compound, symmetry, theory, result
CsRbMgPb, Ama2, r2SCAN+SOC, spin-splitting energy ΔE (VB) 82 meV; CB spin splitting 11 meV; conduction-band spin-splitting coefficient α 0.60 eV Å
yttrium oxyselenide, I4/mmm, r2SCAN+SOC, spin-splitting energy ΔE (VB) 0.00 meV; spin-splitting parameter α of the valence band 0.00 eV Å; CB spin splitting 0.00 meV; conduction-band spin-splitting coefficient α 0.00 eV Å
Bi1 In2 S4, P4/nnc, r2SCAN+SOC, spin-splitting energy ΔE (VB) 0.00 meV; spin-splitting parameter α of the valence band 0.00 eV Å; CB spin splitting 0.00 meV; conduction-band spin-splitting coefficient α 0.00 eV Å
ordered Mg0.2Cd0.8S, R3m, r2SCAN+SOC, spin-splitting energy ΔE (VB) 0.00 meV; CB spin splitting 0.00 meV
C2 O6 Rb2 Sr1, R-3m, r2SCAN+SOC, spin-splitting energy ΔE (VB) 0.00 meV; spin-splitting parameter α of the valence band 0.00 eV Å; CB spin splitting 0.00 meV; conduction-band spin-splitting coefficient α 0.00 eV Å
Cd2 Cs1 Ge2 Rb3, Pm, r2SCAN+SOC, spin-splitting energy ΔE (VB) 1 meV; CB spin splitting 0.00 meV; conduction-band spin-splitting coefficient α 0.14 eV Å
Sr2PtO4, I41/acd, r2SCAN+SOC, spin-splitting energy ΔE (VB) 0.00 meV; spin-splitting parameter α of the valence band 0.00 eV Å; CB spin splitting 0.00 meV; conduction-band spin-splitting coefficient α 0.00 eV Å
Sn2(BF4)F3, Pnma, r2SCAN+SOC, spin-splitting energy ΔE (VB) 0.00 meV; spin-splitting parameter α of the valence band 0.00 eV Å; CB spin splitting 0.00 meV; conduction-band spin-splitting coefficient α 0.00 eV Å
Mg2SnCl6, P-31m, r2SCAN+SOC, spin-splitting energy ΔE (VB) 0.00 meV; spin-splitting parameter α of the valence band 0.00 eV Å; CB spin splitting 0.00 meV; conduction-band spin-splitting coefficient α 0.00 eV Å
Bi1 Br6 H1 Rb2, Cm, r2SCAN+SOC, spin-splitting energy ΔE (VB) 20 meV; CB spin splitting 59 meV; conduction-band spin-splitting coefficient α 0.42 eV Å
cesium monosilicide, I4_1/acd, r2SCAN+SOC, spin-splitting energy ΔE (VB) 0.00 meV; spin-splitting parameter α of the valence band 0.00 eV Å; CB spin splitting 0.00 meV; conduction-band spin-splitting coefficient α 0.00 eV Å
Ba4 Ir2 O10 Ti1, Cmc2_1, r2SCAN+SOC, spin-splitting energy ΔE (VB) 75 meV; CB spin splitting 18 meV; conduction-band spin-splitting coefficient α 0.12 eV Å
Ce1 F5 Tl1, Immm, r2SCAN+SOC, spin-splitting energy ΔE (VB) 0.00 meV; spin-splitting parameter α of the valence band 0.00 eV Å; CB spin splitting 0.00 meV; conduction-band spin-splitting coefficient α 0.00 eV Å
NaGeAs3, P21/m, r2SCAN+SOC, spin-splitting energy ΔE (VB) 0.00 meV; spin-splitting parameter α of the valence band 0.00 eV Å; CB spin splitting 0.00 meV; conduction-band spin-splitting coefficient α 0.00 eV Å
C14H19ClO, P2_1/m, r2SCAN+SOC, spin-splitting energy ΔE (VB) 0.00 meV; spin-splitting parameter α of the valence band 0.00 eV Å; CB spin splitting 0.00 meV; conduction-band spin-splitting coefficient α 0.00 eV Å
C8H8N8S2Zn, P-1, r2SCAN+SOC, spin-splitting energy ΔE (VB) 0.00 meV; spin-splitting parameter α of the valence band 0.00 eV Å; CB spin splitting 0.00 meV; conduction-band spin-splitting coefficient α 0.00 eV Å
La3ONTe2, Pnma, r2SCAN+SOC, spin-splitting energy ΔE (VB) 0.00 meV; spin-splitting parameter α of the valence band 0.00 eV Å; CB spin splitting 0.00 meV; conduction-band spin-splitting coefficient α 0.00 eV Å
Ca3 Ge1 Se4, Pmm2, r2SCAN+SOC, spin-splitting energy ΔE (VB) 73 meV; spin-splitting parameter α of the valence band 0.73 eV Å; CB spin splitting 72 meV; conduction-band spin-splitting coefficient α 0.75 eV Å
gold monoiodide, Cmme, r2SCAN+SOC, spin-splitting energy ΔE (VB) 0.00 meV; spin-splitting parameter α of the valence band 0.00 eV Å; CB spin splitting 0.00 meV; conduction-band spin-splitting coefficient α 0.00 eV Å
Ba1 Cu1 Sb1, I4_1md, r2SCAN+SOC, spin-splitting energy ΔE (VB) 11 meV; CB spin splitting 0.00 meV; conduction-band spin-splitting coefficient α 0.25 eV Å
sodium orthoantimonate, P2/c, r2SCAN+SOC, spin-splitting energy ΔE (VB) 0.00 meV; spin-splitting parameter α of the valence band 0.00 eV Å; CB spin splitting 0.00 meV; conduction-band spin-splitting coefficient α 0.00 eV Å
Al1 As2 Na3, Ibam, r2SCAN+SOC, spin-splitting energy ΔE (VB) 0.00 meV; spin-splitting parameter α of the valence band 0.00 eV Å; CB spin splitting 0.00 meV; conduction-band spin-splitting coefficient α 0.00 eV Å
Cs3KHg2F8, P-3m1, r2SCAN+SOC, spin-splitting energy ΔE (VB) 0.00 meV; spin-splitting parameter α of the valence band 0.00 eV Å; CB spin splitting 0.00 meV; conduction-band spin-splitting coefficient α 0.00 eV Å
C5H9LuN2O8, C222_1, r2SCAN+SOC, spin-splitting energy ΔE (VB) 10 meV; spin-splitting parameter α of the valence band 0.06 eV Å; CB spin splitting 0.00 meV
Ga1 In1 Se2 Te2 Zn1, C2, r2SCAN+SOC, spin-splitting energy ΔE (VB) 0.00 meV; spin-splitting parameter α of the valence band 0.14 eV Å; CB spin splitting 7 meV; conduction-band spin-splitting coefficient α 0.28 eV Å
Na2Pd(NO3)4, P21/c, r2SCAN+SOC, spin-splitting energy ΔE (VB) 0.00 meV; spin-splitting parameter α of the valence band 0.00 eV Å; CB spin splitting 0.00 meV; conduction-band spin-splitting coefficient α 0.00 eV Å
Ca2 Cd1 F8 Sr1, Pmmm, r2SCAN+SOC, spin-splitting energy ΔE (VB) 0.00 meV; spin-splitting parameter α of the valence band 0.00 eV Å; CB spin splitting 0.00 meV; conduction-band spin-splitting coefficient α 0.00 eV Å
C14H18O7, P21, r2SCAN+SOC, spin-splitting energy ΔE (VB) 0.00 meV; CB spin splitting 0.00 meV
Au1 La1 O1 Se1, P2_1, r2SCAN+SOC, spin-splitting energy ΔE (VB) 93 meV; spin-splitting parameter α of the valence band 0.67 eV Å; CB spin splitting 7 meV; conduction-band spin-splitting coefficient α 0.22 eV Å
Br6 Ga1 In2 Y1, R3, r2SCAN+SOC, spin-splitting energy ΔE (VB) 0.00 meV; spin-splitting parameter α of the valence band 0.06 eV Å; CB spin splitting 38 meV
Cl5 Cs1 Rb2 Zn1, I4/mcm, r2SCAN+SOC, spin-splitting energy ΔE (VB) 0.00 meV; spin-splitting parameter α of the valence band 0.00 eV Å; CB spin splitting 0.00 meV; conduction-band spin-splitting coefficient α 0.00 eV Å
Cs3 O6 Pa1 Zn2, P-3m1, r2SCAN+SOC, spin-splitting energy ΔE (VB) 0.00 meV; spin-splitting parameter α of the valence band 0.00 eV Å; CB spin splitting 0.00 meV; conduction-band spin-splitting coefficient α 0.00 eV Å